Calculated properties

freestanding (111)-oriented HfO<sub>2</sub> thin film 6 cation layers thick, cut from the ferroelectric orthorhombic Pca2_1 phase, polar axis c, with 1 × (OH⁻ added on the positive face and H⁺ added on the negative face), doped with 2 Y for Hf and 1 O vacancy per 45 Å² cell, dopants in the outermost cation layer at the polarization's negative face by one-shot HSE06 on r²SCAN+rVV10 orbitals and geometries (remark: not checked against measurements; includes a lasting rearrangement of the host) -> solution energy E<sub>sol</sub> with respect to C-type Y<sub>2</sub>O<sub>3</sub> and monoclinic HfO<sub>2</sub> -0.465 eV per Y